First-principles data

compound	system	functional	remark	result
the reaction SiH2Cl2* → SiH2Cl* + Cl* on Ni/Si-terminated NiSi(111) precovered with 6.9 Cl per nm²	1.16 nm² cell	harmonic transition-state theory on r2SCAN+rVV10//rev-vdW-DF2	the same calculation in rev-vdW-DF2 missed its lab check on clean surfaces' barriers	log10 of the forward rate constant in s⁻¹ (200 °C) -1.7; log10 of the forward rate constant in s⁻¹ (300 °C) 0.5; log10 of the forward rate constant in s⁻¹ (400 °C) 2.0; log10 of the reaction probability per collision from the gas (300 °C, if the layer doesn't block it) -12.4
bond scission in SiH₃N(CH₃)₂* giving SiH₂N(CH₃)₂* + H* on Si-terminated tetragonal WSi₂(112) after adsorption of an additional 14.5 Si atoms nm⁻²	lateral cell area: 1.24 nm²	harmonic transition-state theory on RPBE//rev-vdW-DF2	the search may have missed a lower arrangement of the layer; may be too fast, as any rise to the separated fragments isn't counted	log10 of the forward rate constant in s⁻¹ (200 °C) 5.2; log10 of the forward rate constant in s⁻¹ (300 °C) 6.5; log10 of the forward rate constant in s⁻¹ (400 °C) 7.4; log10 of the reaction probability per collision from the gas (300 °C) -11.4
CH₃OH* → CH₂OH* + H* on Mo(321) already carrying 6.3 × 10¹⁴ Br adatoms/cm²	lateral cell area: 1.11 nm²	harmonic transition-state theory on rev-vdW-DF2	this method missed its lab check on clean surfaces' barriers; the layer rearranges into a higher form than its reference, and a lower one may exist	log10 of the forward rate constant in s⁻¹ (200 °C) 2.9; log10 of the forward rate constant in s⁻¹ (300 °C) 4.7; log10 of the forward rate constant in s⁻¹ (400 °C) 5.9; log10 of the backward rate constant in s⁻¹ (300 °C, per site at unit coverages) 5.1
Ni(PF₃)₃* → Ni(PF₃)₂* + PF₃* on Al-terminated NiAl(100)	-	harmonic transition-state theory on RPBE//rev-vdW-DF2	only an estimate, as no saddle converged	log10 of the forward rate constant in s⁻¹ (200 °C) 6.4; log10 of the forward rate constant in s⁻¹ (300 °C) 7.8; log10 of the forward rate constant in s⁻¹ (400 °C) 8.7; log10 of the backward rate constant in s⁻¹ (300 °C, per site at unit coverages) -12.7
the reaction cyclo[CH2CH2CH2CH2CH2CH2CH2CH]* → cyclo[CH2CH2CH2CH2CH2CH2CHCH]* + H* on Ir(100)	-	harmonic transition-state theory on RPBE//rev-vdW-DF2	-	log10 of the forward rate constant in s⁻¹ (200 °C) 10.4; log10 of the forward rate constant in s⁻¹ (300 °C) 10.8; log10 of the forward rate constant in s⁻¹ (400 °C) 11.1; log10 of the backward rate constant in s⁻¹ (300 °C, per site at unit coverages) 5.6
the reaction Si2H6* → SiH3SiH2* + H* on Si-terminated Mo3Si(110) precovered with 8.9 Si per nm²	1.35 nm² cell	harmonic transition-state theory on RPBE//rev-vdW-DF2	the reactant is unbound in this method, so this means little	log10 of the forward rate constant in s⁻¹ (200 °C) 7.1; log10 of the forward rate constant in s⁻¹ (300 °C) 7.9; log10 of the forward rate constant in s⁻¹ (400 °C) 8.4
reaction Al(CH₃CH(CH₂)CH₃)2* + CuI* → Al(CH₃CH(CH₂)CH₃)2I* + Cu* on Al/Cu-terminated θ-CuAl₂(101)	-	harmonic transition-state theory on r2SCAN+rVV10//rev-vdW-DF2	the same calculation in rev-vdW-DF2 missed its lab check on barriers; only an estimate, as no saddle converged	log10 of the forward rate constant in s⁻¹ (200 °C, per site at unit coverages) 7.7; log10 of the forward rate constant in s⁻¹ (300 °C, per site at unit coverages) 8.3; log10 of the forward rate constant in s⁻¹ (400 °C, per site at unit coverages) 8.8; log10 of the backward rate constant in s⁻¹ (300 °C, per site at unit coverages) 11.0
the reaction CH2CNCCH2* → CH2CNCCH* + H* on Co/Si-terminated CoSi2(110)	-	harmonic transition-state theory on r2SCAN+rVV10//rev-vdW-DF2	the same calculation in rev-vdW-DF2 missed its lab check on barriers	log10 of the forward rate constant in s⁻¹ (200 °C) 5.0; log10 of the forward rate constant in s⁻¹ (300 °C) 6.3; log10 of the forward rate constant in s⁻¹ (400 °C) 7.3; log10 of the backward rate constant in s⁻¹ (300 °C, per site at unit coverages) 8.9
reaction Pt(CH₃)₂(CO)₂* → Pt(CH₂)(CH₃)(CO)₂* + H* on Si-terminated PtSi(011) (axes b < a < c) precovered with 17.7 Pt per nm²	lateral cell area: 1.58 nm²	harmonic transition-state theory on RPBE//rev-vdW-DF2	an adsorbed state may be short-lived; it may split as it lands; the surface itself rearranges; only an estimate, as no saddle converged; may be too fast, as any rise to the separated fragments isn't counted	log10 of the forward rate constant in s⁻¹ (200 °C) 7.6; log10 of the forward rate constant in s⁻¹ (300 °C) 8.4; log10 of the forward rate constant in s⁻¹ (400 °C) 9.1
surface decomposition of SiHBr₃* to SiHBr₂* + Br* on the Si termination of Mo₅Si₃(110)	-	harmonic transition-state theory on RPBE//rev-vdW-DF2	the reactant is unbound in this method, so this means little	log10 of the forward rate constant in s⁻¹ (200 °C) 7.8; log10 of the forward rate constant in s⁻¹ (300 °C) 8.6; log10 of the forward rate constant in s⁻¹ (400 °C) 9.2
Ru(CH₃CH(CH₂)CH₃)Cl(CO)₃(ad) → RuCl(CO)₃(ad) + CH₃CH(CH₂)CH₃(ad) on RuAl(110) (Al/Ru termination)	-	harmonic transition-state theory on RPBE//rev-vdW-DF2	a ligand is bound by another atom than usual; only an estimate, as no saddle converged	log10 of the forward rate constant in s⁻¹ (200 °C) -7.2; log10 of the forward rate constant in s⁻¹ (300 °C) -3.7; log10 of the forward rate constant in s⁻¹ (400 °C) -1.2
reaction MoH2Cp2* → MoH2(cyclo[CCHCHCHCH])(Cp)* + H* on Si-terminated tetragonal MoSi2(112) precovered with 7.3 H per nm²	lateral cell area: 1.65 nm²	harmonic transition-state theory on RPBE//rev-vdW-DF2	the surface itself rearranges; may be too fast, as any rise to the separated fragments isn't counted	log10 of the forward rate constant in s⁻¹ (200 °C) -2.3; log10 of the forward rate constant in s⁻¹ (300 °C) 0.2; log10 of the forward rate constant in s⁻¹ (400 °C) 2.0